First-principles data

crystal & case & functional & work function φ [eV] \\
\hline
Zr$_2$CuZn$_6$ & film, in (0001) orientation,, thickness ≈ 11 Å, indices referred to the ordered cell, Mg substituted for the outermost Zn & DFT-HSE06 & 3.91 \\